Calculated properties

## Al2Ge2Se3S (Fmm2)
PET-MAD-S 1.6 (machine-learned potential) results
ΔH_f: -0.6 eV/atom

## rhombohedral NaScSSe (R3m, no. 160)
RPA@r2SCAN results
ΔH_f: -1.9 eV/atom

## trigonal Ag2Pd2MgBa (P-3m1, no. 164)
PET-OMAD-S (machine-learned potential) results
ΔH_f: -0.3 eV/atom

## hexagonal SnZnAl (P6_3mc, no. 186)
HSE results
remark: doubtful: it includes the strain energy of another functional's geometry
ΔH_f: 0.2 eV/atom

## hexagonal Ti4C2SbTe (P-6m2, no. 187)
HSE results
remark: doubtful: it includes the strain energy of another functional's geometry
ΔH_f: -0.8 eV/atom

## tetragonal AuCuLa10 (I4/mmm, no. 139)
BEEF-vdW results
ΔH_f: -0.2 eV/atom

## orthorhombic Hf4C3N (Cmmm, no. 65)
r2SCAN+SOC results
ΔH_f: -1.4 eV/atom

## orthorhombic AlHg2KS4 (I222, no. 23)
PBEsol+D3(BJ) results
remark: doubtful: it includes the strain energy of another functional's geometry
ΔH_f: -0.8 eV/atom

## hexagonal Ag3Au2Mg3 (P-62m, no. 189)
GGA-PBEsol results
ΔH_f: -0.3 eV/atom

## monoclinic HBiS2 (C2/m, no. 12)
DFT-LDA results
remark: doubtful: it includes the strain energy of another functional's geometry
ΔH_f: -0.3 eV/atom

## tetragonal GaInAg2 (P4/mmm, no. 123)
r²SCAN results
ΔH_f: 0.1 eV/atom

## tetragonal Y2MgGeN4 (I-42m, no. 121)
DFT-LDA results
remark: doubtful: it includes the strain energy of another functional's geometry
ΔH_f: -1.2 eV/atom

## triclinic Sn4SiGe3Se12 (P1, no. 1)
r2SCAN+rVV10 results
ΔH_f: -0.4 eV/atom

## Ta4ZrNbC2N4 (Cm)
GGA-PBEsol results
ΔH_f: -1.0 eV/atom

## trigonal PdAu2Mg6 (P-3m1, no. 164)
r2SCAN+SOC results
ΔH_f: -0.5 eV/atom

## tetragonal Cd4MgS5 (I-4m2, no. 119)
DFT-LDA results
ΔH_f: -0.8 eV/atom

## Zn2LaCu (F-43m)
vdW-DF2 results
remark: doubtful: it includes the strain energy of another functional's geometry
ΔH_f: -0.2 eV/atom

## KAgAlGaS4 (I-4)
LAK results
remark: doubtful: it includes the strain energy of another functional's geometry
ΔH_f: -1.0 eV/atom

## trigonal PbSn2Ba3O9 (P-3m1, no. 164)
r²SCAN results
ΔH_f: -2.3 eV/atom

## tetragonal Au2V5Zr (P-4m2, no. 115)
PET-OMat-S (machine-learned potential) results
ΔH_f: 0.0 eV/atom

## orthorhombic ZnAg2GeS2Se2 (Fmm2, no. 42)
GGA-PBEsol results
ΔH_f: -0.3 eV/atom

## orthorhombic GaAg2Pd (Fmmm, no. 69)
r²SCAN results
ΔH_f: -0.2 eV/atom

## Ca2NH (P-3m1)
rVV10 results
ΔH_f: -0.8 eV/atom

## orthorhombic W3Nb (Immm, no. 71)
HSE results
ΔH_f: -0.1 eV/atom

## orthorhombic TaTiB2 (Amm2, no. 38)
vdW-DF-cx results
ΔH_f: -0.9 eV/atom

## orthorhombic Ni2Mo (Cmcm, no. 63)
DFT-LDA results
ΔH_f: -0.1 eV/atom

## tetragonal BiLaO2S (I4mm, no. 107)
RPA@r2SCAN results
ΔH_f: -2.2 eV/atom

## ScBiOS2 (Ima2)
rev-vdW-DF2 results
remark: doubtful: it includes the strain energy of another functional's geometry
ΔH_f: -1.7 eV/atom

## orthorhombic RuHfN2 (Pmma, no. 51)
r2SCAN+SOC results
ΔH_f: -0.7 eV/atom

## Ga2Al3P3As2 (R3m)
HSE results
ΔH_f: -0.6 eV/atom

## triclinic Ga2CuLiSeS3 (P1, no. 1)
HSE results
ΔH_f: -0.9 eV/atom

## cubic Mn4TiNb (F-43m, no. 216)
PET-OMat-S (machine-learned potential) results
ΔH_f: -0.2 eV/atom